{"formula": "TiCo2Be", "sg": "R-3m", "xc": "DFT (r2SCAN)", "remark": "the magnetic order is undecided", "total magnetic moment per atom [μB/atom]": 0.48}
{"formula": "cubic V₆InSb", "sg": "Pm3̄", "xc": "DFT (r2SCAN)", "total magnetic moment per atom [μB/atom]": 0.00}
{"formula": "tetragonal BaYCuFeO₅", "sg": "P4/nmm", "xc": "r2SCAN+U", "total magnetic moment per atom [μB/atom]": 0.00}
{"formula": "cubic SrHfF₆", "sg": "Fm3̄m", "xc": "DFT (r2SCAN)", "total magnetic moment per atom [μB/atom]": 0.00}
{"formula": "AgBiRuO4", "sg": "P-1", "xc": "r2SCAN+rVV10", "total magnetic moment per atom [μB/atom]": 0.00}
{"formula": "TiTa2Fe4IrSn3", "sg": "I-4m2", "xc": "DFT-PBEsol", "total magnetic moment per atom [μB/atom]": 0.00}
{"formula": "cubic arsenic trioxide", "sg": "I2₁3", "xc": "DFT (r2SCAN)", "total magnetic moment per atom [μB/atom]": 0.00}
{"formula": "tetragonal LiScMg₂Cr₄Si₄", "sg": "P4mm", "xc": "DFT (r2SCAN)", "total magnetic moment per atom [μB/atom]": 0.00}
{"formula": "rhombohedral Y₂MgCo₅Ni₄", "sg": "R3m", "xc": "DFT (r2SCAN)", "remark": "the magnetic order is undecided", "total magnetic moment per atom [μB/atom]": 0.73}
{"formula": "orthorhombic CuWF₈", "sg": "Pnma", "xc": "r2SCAN+rVV10", "remark": "the magnetic order is undecided", "total magnetic moment per atom [μB/atom]": 0.10}
{"formula": "triclinic GdInO₂", "sg": "P1̄", "xc": "DFT (r2SCAN)", "remark": "the magnetic order is undecided", "total magnetic moment per atom [μB/atom]": 0.00}
{"formula": "orthorhombic CoAl₂Si", "sg": "Cmc2₁", "xc": "DFT (r2SCAN)", "total magnetic moment per atom [μB/atom]": 0.00}